Computed values

- Ru2Al3 in P-3m1, no. 164: PBEsol lowest zone-centre optic mode frequency (negative when imaginary) 154.6 cm-1
- RbYIn2Cl6 in R3, no. 146: r²SCAN lowest zone-centre optic mode frequency (negative when imaginary) 33.12 cm-1, average electronic part of the relative permittivity 3.111, mean long-wavelength refractive index 1.764, double refraction (n_e − n_o) -0.030
- TaMoGa in I4mm: PBEsol lowest zone-centre optic mode frequency (negative when imaginary) 182.5 cm-1, e-ph resistivity at room temperature (I ∥ ab) 45.61 μΩ cm, phonon-limited resistivity along the c axis at room temperature 30.08 μΩ cm, e-ph coupling constant 0.304, mean free path l_e of conduction electrons at room temperature 5.864 nm
- Cd2HgSSe2 in Cmc21, no. 36: PBEsol lowest zone-centre optic mode frequency (negative when imaginary) 27.77 cm-1
- Cd4S3Se in R3m, no. 160: PBEsol lowest zone-centre optic mode frequency (negative when imaginary) 29.45 cm-1, directionally averaged lattice thermal conductivity κ_L at room temperature 8.260 W m-1 K-1, κ_ph(300 K) perpendicular to the c axis 8.812 W m-1 K-1, mean κ_lat of the monoisotopic crystal at room temperature 8.525 W m-1 K-1
- Sr2PdZn in R3m, no. 160: MACE-MPA-0 (machine-learned potential) lowest zone-centre optic mode frequency (negative when imaginary) 70.45 cm-1
- Li4NI in P4/nmm, no. 129: rVV10 lowest zone-centre optic mode frequency (negative when imaginary) -199.6 cm-1
- ScLaPt2Al2 in P-3m1, no. 164, at p = 8 GPa: PBEsol lowest zone-centre optic mode frequency (negative when imaginary) 83.18 cm-1
- Pt3IrSi2 in Cm: PBEsol (remark: doubtful: it relaxed to a cell whose proportions differ from the given one's by over 8%) lowest zone-centre optic mode frequency (negative when imaginary) 111.0 cm-1, e-ph resistivity at room temperature (I ∥ ab) 3.015 μΩ cm, phonon-limited resistivity along the c axis at room temperature 3.070 μΩ cm, e-ph coupling constant 0.090, mean free path l_e of conduction electrons at room temperature 59.23 nm
- La2In2O2Se3S in Pmc21, no. 26: HISS lowest zone-centre optic mode frequency (negative when imaginary) -33.25 cm-1
- HgZn4Te5 in R3m, no. 160, -1.5% uniaxial deformation along [1-100]: PBEsol lowest zone-centre optic mode frequency (negative when imaginary) 20.30 cm-1
- Ti2Pt3Ga in P4/mmm, no. 123: MACE-MPA-0 (machine-learned potential) lowest zone-centre optic mode frequency (negative when imaginary) 59.39 cm-1
- BaAu2GaGe in I-4m2, -2.25% biaxial strain in the (110) plane: SevenNet-0 (machine-learned potential) lowest zone-centre optic mode frequency (negative when imaginary) 43.11 cm-1
- Ti3WAl2 in P4/mmm, no. 123: PET-MAD-S 1.6 (machine-learned potential) lowest zone-centre optic mode frequency (negative when imaginary) 136.3 cm-1
- MgBi4O8 in P-1, no. 2, +1% isotropic strain within the (001) plane: r²SCAN lowest zone-centre optic mode frequency (negative when imaginary) 47.34 cm-1
- RhCoP in F-43m, no. 216: HSE06 lowest zone-centre optic mode frequency (negative when imaginary) 293.5 cm-1
- Fe4HfSi3 in P4/mmm, no. 123: r²SCAN lowest zone-centre optic mode frequency (negative when imaginary) 183.7 cm-1
- Hf2ZrVN4 in Pmmm, no. 47: PBEsol lowest zone-centre optic mode frequency (negative when imaginary) 119.6 cm-1
- Nb2WAl3 in R-3m: HSE06 lowest zone-centre optic mode frequency (negative when imaginary) 81.89 cm-1
- PbZrO3 in Ima2: PBEsol lowest zone-centre optic mode frequency (negative when imaginary) 54.52 cm-1
- BiVO4 in C2/m: PBEsol lowest zone-centre optic mode frequency (negative when imaginary) -72.97 cm-1, average electronic part of the relative permittivity 5.282, mean long-wavelength refractive index 2.298; vs lab value: BiVO4 (phase not stated): refractive index 2.45 (at 670 nm, mean index)
- Pd2Co3In3 in P-62m, no. 189: r²SCAN lowest zone-centre optic mode frequency (negative when imaginary) 64.64 cm-1
- NbS2 in R-3m: LDA lowest zone-centre optic mode frequency (negative when imaginary) 229.8 cm-1
- Mg3Zn3S4Te2 in P3m1, no. 156: PET-OMat-S (machine-learned potential) lowest zone-centre optic mode frequency (negative when imaginary) 26.46 cm-1, directionally averaged lattice thermal conductivity κ_L at room temperature 4.047 W m-1 K-1, κ_ph(300 K) perpendicular to the c axis 4.639 W m-1 K-1, κ_ph ∥ c at room temperature 2.862 W m-1 K-1, mean κ_lat of the monoisotopic crystal at room temperature 4.160 W m-1 K-1